Simulation summary

## Y$_4$MgPd$_5$ in P4/mmm, no. 123
r²SCAN results
elastic constant C$_{11}$: 145 GPa
elastic constant C$_{12}$: 72.9 GPa
elastic constant C$_{13}$: 68.1 GPa
elastic constant C$_{33}$: 165 GPa
elastic constant C$_{44}$: 33.3 GPa
elastic constant C$_{66}$: 37.1 GPa

## Ag$_6$AuIn in P4/mmm, no. 123
r²SCAN results
optical absorption per unit volume of a small spherical particle in water between 400 and 700 nm: 31 μm²/μm³
optical absorption per unit volume of a small spherical particle in water between 700 and 1350 nm: 1.3 μm²/μm³